Calculated properties

- O interstitial near the amorphous SiO2/amorphous InGaZnO4 interface, 1.8 Å into the amorphous InGaZnO4 from interface 1, bonded to 1 In + 1 Si + 1 Zn at charge +2, bonded to 1 In + 1 Si + 1 Zn at charge -2: HSE06 hybrid DFT (remark: one site in one model; the defect moves or rebonds away from this site; not converged with the cell's size; its depth differs with its charge; this method missed its lab check; includes rebonding) E − EV of amorphous InGaZnO4 for the vertical +2 → +1 transition 3.01 eV, E(q = +1, geometry of q = +2) − E(q = +1, relaxed geometry) 2.04 eV, E − EV of amorphous InGaZnO4 for the vertical +1 → +2 transition -0.12 eV, E(q = +2, geometry of q = +1) − E(q = +2, relaxed geometry) 1.09 eV, ΔQ between the relaxed geometries of charge states +2 and +1 7.2 amu^½ Å
- interstitial O near the interface of amorphous HfO2 on amorphous InGaZnO4, 0.8 Å into the amorphous HfO2 from interface 2, bonded to 1 Hf + 1 In + 1 O at charge 0, bonded to 3 Hf + 1 In at charge -2: HSE06 hybrid DFT (remark: one site in one model; a metastable level; not converged with the cell's size; this method missed its lab check; includes rebonding) E − EV of amorphous InGaZnO4 for the vertical -2 → -1 transition 0.59 eV, E(q = -1, geometry of q = -2) − E(q = -1, relaxed geometry) 1.43 eV, ΔQ between the relaxed geometries of charge states -1 and -2 8.5 amu^½ Å